Simulation summary

PBE run on WN2 (space group P-6m2) finished: bulk modulus B = 352 GPa
PBE run on Li1 Na1 Sc2 Te4 (space group P4/mmm) finished: bulk modulus B = 46 GPa